Calculated properties

When monoclinic KNaH₂Te₂ (Pm) is calculated with PBE, the mean electron mass is 0.31 electron masses.
We ran RPBE on rhombohedral perovskite BiAlO₃ ((0001) plane strained biaxially by -2%) and found that its mean electron mass is 0.39 electron masses.
We ran r2SCAN+rVV10 on orthorhombic Sn₂SbNbO₆ (Amm2) and found that its mean electron mass is 0.38 electron masses.
When trigonal Ba₃SrTa₂O₉ (P-3m1) ((11-20) plane strained biaxially by +2%) is calculated with r2SCAN+rVV10, the mean electron mass is 0.66 electron masses.
We ran r2SCAN on trigonal ScInN₂ (P3m1) and found that its mean electron mass is 0.22 electron masses.
We ran PBEsol on tetragonal BaCaSn₂O₆ (P4/mmm) and found that its mean electron mass is 0.19 electron masses.
We ran PBE on orthorhombic KScSn₂O₆ (Pmm2) and found that its mean electron mass is 0.29 electron masses.
We ran PBEsol on tetragonal Na₃V₆N₁₁ (P4bm) (5 GPa) and found that its mean electron mass is 1.29 electron masses.